Computed values

| formula | space group | case | method | remark | result |
|---|---|---|---|---|---|
| BiITe | P6<sub>3</sub>mc | freestanding sheet, number of layers: 1 | PBEsol+D3 | - | directional harmonic mean hole mass ⟨1/m<sub>h</sub>*⟩⁻¹ 0.771 m_e |
| ClCsI<sub>2</sub>Pb | P4/mmm | - | rSCAN | - | directional harmonic mean hole mass ⟨1/m<sub>h</sub>*⟩⁻¹ 0.164 m_e |
| β-GaS | - | - | revPBE+D3(BJ) | - | directional harmonic mean hole mass ⟨1/m<sub>h</sub>*⟩⁻¹ 0.490 m_e |
| In4Y2ScAlN8 | P3m1 | - | PBEsol | - | directional harmonic mean hole mass ⟨1/m<sub>h</sub>*⟩⁻¹ 0.570 m_e |
| BaSrZrSnO6 | Pmmm | - | PBEsol | doubtful | directional harmonic mean hole mass ⟨1/m<sub>h</sub>*⟩⁻¹ 1.156 m_e |
| ordered Sb<sub>2</sub>Se<sub>1.5</sub>Te<sub>1.5</sub> | Pmn2<sub>1</sub> | - | PBE+D3(BJ) | - | directional harmonic mean hole mass ⟨1/m<sub>h</sub>*⟩⁻¹ 0.748 m_e; Hill shear modulus 11.70 GPa; isotropic Young's modulus in the Voigt–Reuss–Hill (VRH) scheme 31.27 GPa; polycrystalline Poisson's ratio ν (Hill average) 0.336 |
| BrMoTe<sub>4</sub> | P-1 | freestanding sheet, 2-layer stack | r2SCAN+rVV10 | doubtful | directional harmonic mean hole mass ⟨1/m<sub>h</sub>*⟩⁻¹ 0.907 m_e |
| AlC<sub>2</sub>V | P6<sub>3</sub>mc | - | PBEsol | doubtful | directional harmonic mean hole mass ⟨1/m<sub>h</sub>*⟩⁻¹ 1.283 m_e |
| MgN<sub>8</sub>Si<sub>4</sub>Zn<sub>3</sub> | P1 | - | PBE | - | directional harmonic mean hole mass ⟨1/m<sub>h</sub>*⟩⁻¹ 1.151 m_e; alloy formation enthalpy from the Pna21 parent compounds MgSiN<sub>2</sub> and ZnSiN<sub>2</sub> -1.635 meV atom⁻¹ |
| GeO<sub>16</sub>Si<sub>6</sub>Sn | C2 | - | PBE | doubtful | directional harmonic mean hole mass ⟨1/m<sub>h</sub>*⟩⁻¹ 3.354 m_e |
| CsYHgS3 | Cmcm | - | PBEsol | - | directional harmonic mean hole mass ⟨1/m<sub>h</sub>*⟩⁻¹ 0.608 m_e |
| Na2LiN3C3O3 | Cm | - | r2SCAN | - | directional harmonic mean hole mass ⟨1/m<sub>h</sub>*⟩⁻¹ 2.467 m_e |
| LuScTaNbO8 | P2 | - | PBE | doubtful | directional harmonic mean hole mass ⟨1/m<sub>h</sub>*⟩⁻¹ 2.425 m_e |
| Cd<sub>3</sub>S<sub>3</sub>Se<sub>2</sub>Zn<sub>2</sub> | R3m | - | PBE | - | directional harmonic mean hole mass ⟨1/m<sub>h</sub>*⟩⁻¹ 0.271 m_e |
| GeCrTe3 | R-3 | sheet, 2 layers | LDA | doubtful: the gap is so narrow that the bands may be inverted | directional harmonic mean hole mass ⟨1/m<sub>h</sub>*⟩⁻¹ 0.218 m_e |
| Br<sub>6</sub>MgSn<sub>2</sub> | P-31m | - | LDA | - | directional harmonic mean hole mass ⟨1/m<sub>h</sub>*⟩⁻¹ 0.458 m_e; Hill shear modulus 11.39 GPa; isotropic Young's modulus in the Voigt–Reuss–Hill (VRH) scheme 31.03 GPa; C<sub>11</sub> 47.95 GPa; C<sub>12</sub> 29.26 GPa |